Computed values

- 4H-silicon carbide in P6₃mc, no. 186, nearest-neighbor Hᵢ–Hᵢ pair, 4H polytype, charge -1, spin 1/2, about C1 symmetry, nucleus: Si with 1 H at 1.81 Å and 4 C at 1.89 to 1.94 Å, 3.88 Å from the atom with the most spin: r2SCAN on HSE06 geometries (remark: this charge is never the stable one) net spin on the atom (in its Voronoi cell) 0.028 electrons